Calculated properties

At the r2SCAN+rVV10 level, Y6SbTe3Se2 in No. 12 shows a Drude plasma energy ħΩ_p of 3.30 eV, a root-mean-square Fermi velocity of 5.04 ×10⁵ m/s, a ρ·λ of 24.6 ×10⁻¹⁶ Ω m², a minimum plasma frequency of 2.54 eV, a maximum plasma energy ħω_p of 3.68 eV and a ρ_0λ along the best axis of 20.7 ×10⁻¹⁶ Ω m².
At the r2SCAN+rVV10 level, Zn2SnSb3 in No. 9 shows a Drude plasma energy ħΩ_p of 3.50 eV, a root-mean-square Fermi velocity of 6.35 ×10⁵ m/s, a ρ·λ of 27.4 ×10⁻¹⁶ Ω m², a minimum plasma frequency of 3.30 eV, a maximum plasma energy ħω_p of 3.75 eV and a ρ_0λ along the best axis of 23.6 ×10⁻¹⁶ Ω m².
According to r²SCAN, NbMnPd4 in No. 12 has a Drude plasma energy ħΩ_p of 3.69 eV, a root-mean-square Fermi velocity of 3.97 ×10⁵ m/s, a ρ·λ of 15.7 ×10⁻¹⁶ Ω m², a minimum plasma frequency of 2.78 eV, a maximum plasma energy ħω_p of 4.90 eV and a ρ_0λ along the best axis of 9.90 ×10⁻¹⁶ Ω m².
According to r²SCAN, ScMgRh4 in No. 216 has a Drude plasma energy ħΩ_p of 4.68 eV, a root-mean-square Fermi velocity of 4.74 ×10⁵ m/s and a ρ·λ of 11.2 ×10⁻¹⁶ Ω m².